According to a test of r2SCAN's magnetic order (no splitting calculated), double perovskite Ba2YbRuO6 has a mean AM spin splitting at the HSE06 level of 0.000 eV. According to a test of r2SCAN's magnetic order (no splitting calculated), KMnOF2 in No. 140 has a mean AM spin splitting at the HSE06 level of 0.000 eV. At the a test of r2SCAN+U's magnetic order (no splitting calculated) level, BaMo2(PO4)3 in No. 9 shows a mean AM spin splitting at the HSE06 level of 0.000 eV. At the a test of r2SCAN+U's magnetic order (no splitting calculated) level, FeCr2O4 in I41/amd shows a mean AM spin splitting at the HSE06 level of 0.000 eV. According to a test of r2SCAN+U's magnetic order (no splitting calculated), cubic FeF3 in No. 221 has a mean AM spin splitting at the HSE06 level of 0.000 eV. According to a study of an altermagnet's splitting in HSE06 (with r2SCAN+rVV10's k-mesh correction), LiNiScS3 in No. 182 has a mean AM spin splitting at the HSE06 level of 0.052 eV. At the a study of an altermagnet's splitting in HSE06 (with r2SCAN+U's k-mesh correction) level, LiFe2O3 in No. 9 (remark: from a coarse k-mesh) shows a mean AM spin splitting at the HSE06 level of 0.030 eV. At the a test of r2SCAN's magnetic order (no splitting calculated) level, NaMnSb in No. 129 shows a mean AM spin splitting at the HSE06 level of 0.000 eV. According to a study of an altermagnet's splitting in HSE06 (with r2SCAN's k-mesh correction), NiPdF4 in P21/c (remark: from a coarse k-mesh) has a mean AM spin splitting at the HSE06 level of 0.041 eV. According to a test of r2SCAN+rVV10's magnetic order (no splitting calculated), Na2AgHgCl6 in No. 14 has a mean AM spin splitting at the HSE06 level of 0.000 eV. At the a test of r2SCAN+rVV10's magnetic order (no splitting calculated) level, MnNb2S4 in No. 5 shows a mean AM spin splitting at the HSE06 level of 0.000 eV. According to a test of r2SCAN's magnetic order (no splitting calculated), pyrolusite (MnO2) has a mean AM spin splitting at the HSE06 level of 0.000 eV. According to a test of r2SCAN's magnetic order (no splitting calculated), Ba2RuH6 in Fm-3m has a mean AM spin splitting at the HSE06 level of 0.000 eV. At the a study of an altermagnet's splitting in HSE06 (with r2SCAN+rVV10's k-mesh correction) level, NaFe2VS4 in No. 8 shows a mean AM spin splitting at the HSE06 level of 0.166 eV. According to a study of an altermagnet's splitting in HSE06 (with r2SCAN+rVV10's k-mesh correction), CsCrF3 in No. 9 (remark: from a coarse k-mesh) has a mean AM spin splitting at the HSE06 level of 0.039 eV. At the a test of r2SCAN+U's magnetic order (no splitting calculated) level, La2NiFeO6 in No. 14 shows a mean AM spin splitting at the HSE06 level of 0.000 eV. At the a test of r2SCAN+U's magnetic order (no splitting calculated) level, MnFeIn2O6 in No. 7 shows a mean AM spin splitting at the HSE06 level of 0.000 eV. At the a study of an altermagnet's splitting in HSE06 (with r2SCAN's k-mesh correction) level, KMn2CuAs2 in No. 109 (remark: from a coarse k-mesh) shows a mean AM spin splitting at the HSE06 level of 0.147 eV. At the a study of an altermagnet's splitting in HSE06 (with r2SCAN+U's k-mesh correction) level, InMoF4 in I41md shows a mean AM spin splitting at the HSE06 level of 0.089 eV. At the a study of an altermagnet's splitting in HSE06 (with r2SCAN+U's k-mesh correction) level, PrMoO3 in Pnma (remark: from a coarse k-mesh) shows a mean AM spin splitting at the HSE06 level of 0.012 eV. According to a test of r2SCAN+U's magnetic order (no splitting calculated), GdFe3(BO3)4 in No. 155 has a mean AM spin splitting at the HSE06 level of 0.000 eV. At the a study of an altermagnet's splitting in HSE06 (with r2SCAN's k-mesh correction) level, RbRuIO6 in No. 74 (remark: from a coarse k-mesh) shows a mean AM spin splitting at the HSE06 level of 0.047 eV. According to a study of an altermagnet's splitting in HSE06 (with r2SCAN's k-mesh correction), LiNiCl3 in No. 161 (remark: from a coarse k-mesh) has a mean AM spin splitting at the HSE06 level of 0.018 eV. At the a test of r2SCAN+U's magnetic order (no splitting calculated) level, Li2Fe3SbO8 in Cc shows a mean AM spin splitting at the HSE06 level of 0.000 eV. According to a study of an altermagnet's splitting in HSE06 (with r2SCAN+rVV10's k-mesh correction), Cs2ZnMn2S4 in No. 134 (remark: from a coarse k-mesh) has a mean AM spin splitting at the HSE06 level of 0.080 eV. According to a study of an altermagnet's splitting in HSE06 (with r2SCAN+rVV10's k-mesh correction), ReI2Cl2 in Fdd2 has a mean AM spin splitting at the HSE06 level of 0.040 eV. At the a test of r2SCAN's magnetic order (no splitting calculated) level, Mn2TlSbTe in No. 109 shows a mean AM spin splitting at the HSE06 level of 0.000 eV. According to a test of r2SCAN's magnetic order (no splitting calculated), Na4IrO4 in I4/m has a mean AM spin splitting at the HSE06 level of 0.000 eV. At the a test of r2SCAN's magnetic order (no splitting calculated) level, NiMnS4 in No. 14 shows a mean AM spin splitting at the HSE06 level of 0.000 eV. At the a study of an altermagnet's splitting in HSE06 (with r2SCAN+U's k-mesh correction) level, Ba2V3O9 in No. 4 (remark: from a coarse k-mesh) shows a mean AM spin splitting at the HSE06 level of 0.002 eV. At the a study of an altermagnet's splitting in HSE06 (with r2SCAN+U's k-mesh correction) level, Mn2HF3 in No. 113 (remark: from a coarse k-mesh) shows a mean AM spin splitting at the HSE06 level of 0.171 eV. At the a study of an altermagnet's splitting in HSE06 (with r2SCAN's k-mesh correction) level, CuMnWS4 in No. 112 shows a mean AM spin splitting at the HSE06 level of 0.167 eV.